crystal, case, method, remark, surface reaction barrier starting from the adsorbed state [eV], ETS relative to the separated reactants [eV], "reaction energy to the adsorbed products, relative to the separated reactants [eV]", reaction energy from the separated reactants to the separated products [eV], reaction energy for desorption of the gaseous product [eV]
a-SiO2 with an OH site density of 4.1 sites/nm², "reaction C8H18O3P* + H2 → OctPO3H2 + H* at a full inhibitor layer of octylphosphonic acid (bound by OctPO3H2 + OH* → PC8H18O3* + H2O; 4.1 per nm²), 1.45 nm² cell", HSE06-D3(BJ)//r2SCAN+rVV10, r2SCAN+rVV10 missed its lab check on layers' densities and losses; one patch of a glass that a learned potential made; the reference surface relaxed to a lower form; the slab has a lower form, 1.57, 1.51, 0.75, 2.16, 1.40